DFT results

With ωB97X-D3(BJ), we obtain for the gas-phase reaction RuOF<sub>4</sub> + CH<sub>3</sub>CH(CH<sub>3</sub>)OH → RuO(CH<sub>3</sub>CH(CH<sub>3</sub>)O)F<sub>3</sub> + HF an interatomic distance R(Ru-O) of the newly created bond in the first product of 1.82 Å, a Mayer bond order of the new Ru-O bond in the first product of 1.01, a Hirshfeld partial charge on the Ru atom of the first product of 0.95 e, a H–F internuclear separation for the new bond in the second-listed product of 0.93 Å and a Mayer bond order between the newly bonded H and F atoms in the second product of 0.97.